At the r²SCAN level, HfVO4 (space group No. 65) (+0.75% uniaxial strain along [001]) shows a theoretical energy gap of 0.22 eV.
According to PBEsol, InAlPAs (space group No. 25) (+0.5% uniaxial strain along [001]) has a theoretical energy gap of 1.01 eV.
According to PBEsol, LiAgP2S6 (space group C2) (-0.5% biaxial strain in the (010) plane) has a theoretical energy gap of 1.16 eV.
At the LDA level, GaInAsBi (space group No. 160) shows a theoretical energy gap of 0.00 eV.